First-principles data

1. Al2NP in P3m1, under biaxial strain of +0.5% in the (0001) plane: LDA (remark: without LO-TO splitting) highest phonon wavenumber at q = 0 (without LO–TO splitting) 650 cm⁻¹
2. Sn3Ge3N8 in Pm: PET-OMAD-S (machine-learned potential) minimum optical phonon frequency ω_min at the Γ point (imaginary modes negative) -54.34 cm⁻¹
3. CuCo2AlO4 in C2/m: PET-OMAD-S (machine-learned potential) average volume per atom 10 Å³/atom
4. BaSnTi2O6 in Pmm2: LDA calculated minimum direct band gap 1.527 eV